{"compound": "HfSn3S7Se", "space_group": "No. 8", "method": "r2SCAN+D3(BJ)-ATM", "computed widest gap in the density of states around E_F [eV]": 0.413, "computed occupied-unoccupied gap [eV]": 0.413}
{"compound": "Al4N3P", "space_group": "Pm", "system": "As substituting for P, 1 in 4", "method": "r2SCAN+D3(BJ)-ATM", "computed widest gap in the density of states around E_F [eV]": 0.834, "computed occupied-unoccupied gap [eV]": 0.834}
{"compound": "In2Ga2AlSb5", "space_group": "I-4m2", "system": "Si substituting for Ga, 1 in 6", "method": "DFT-HSE06", "computed widest gap in the density of states around E_F [eV]": 0.470, "computed occupied-unoccupied gap [eV]": 0.000}
{"compound": "TeO2", "space_group": "No. 15", "system": "bismuth on the tellurium site, substituted fraction x = 1/8", "method": "DFT-HSE06", "computed widest gap in the density of states around E_F [eV]": 3.545, "computed occupied-unoccupied gap [eV]": 0.000, "observed": "undoped TeO2 (amorphous): optical gap 3.79 eV (bulk glass)"}
{"compound": "SrTl2SnCl6", "space_group": "No. 146", "system": "selenium on the chlorine site (site 2 of 2), substituted fraction x = 1/18", "method": "DFT-HSE06", "computed widest gap in the density of states around E_F [eV]": 2.481, "computed occupied-unoccupied gap [eV]": 1.096, "net μ_spin per cell [μ_B]": 1, "highest spin moment of any atom [μ_B]": 0.277}
{"compound": "Y3MnAlPS6", "space_group": "No. 1", "system": "middle pair", "method": "HSE12", "remark": "not the ground state", "computed widest gap in the density of states around E_F [eV]": 0.756, "computed occupied-unoccupied gap [eV]": 0.756, "net μ_spin per cell [μ_B]": 8, "highest spin moment of any atom [μ_B]": 4.154}
{"compound": "KNaPb2Br6", "space_group": "R3", "system": "neutral Pb vacancy (site 2 of 2), 30-atom cell", "method": "DFT-r2SCAN", "computed widest gap in the density of states around E_F [eV]": 2.961, "computed occupied-unoccupied gap [eV]": 0.121}
{"compound": "AgP3O8", "space_group": "No. 12", "system": "cadmium on the silver site, substituted fraction x = 1/4", "method": "r2SCAN+D3(BJ)", "remark": "doubtful: it relaxed to a cell whose proportions differ from the given one's by over 8%", "computed widest gap in the density of states around E_F [eV]": 2.487, "computed occupied-unoccupied gap [eV]": 0.399}
{"compound": "Y2C3N6", "space_group": "No. 12", "system": "silver on the yttrium site, substituted fraction x = 1/6", "method": "DFT-HSE06", "remark": "doubtful: the moment doesn't fit the electron count, so bands are partly filled on this k-mesh", "computed widest gap in the density of states around E_F [eV]": 2.726, "computed occupied-unoccupied gap [eV]": 0.000, "net μ_spin per cell [μ_B]": 1, "highest spin moment of any atom [μ_B]": 0.179}
{"compound": "andalusite (Al2SiO5)", "method": "mBJ", "computed widest gap in the density of states around E_F [eV]": 7.425, "computed occupied-unoccupied gap [eV]": 7.425, "observed": "band gap 9.2 eV (andalusite, 300 K, normal-incidence specular reflectance)"}
{"compound": "Ba4O3", "space_group": "P-43m", "system": "P substituting for O, 1 in 12", "method": "DFT-HSE06", "computed widest gap in the density of states around E_F [eV]": 0.364, "computed occupied-unoccupied gap [eV]": 0.000}
{"compound": "ordered In0.75Al0.25P0.875Sb0.125", "space_group": "No. 160", "system": "neutral phosphorus on the indium site (site 4 of 6), 48-atom supercell", "method": "LC-ωPBE", "computed widest gap in the density of states around E_F [eV]": 4.879, "computed occupied-unoccupied gap [eV]": 4.879}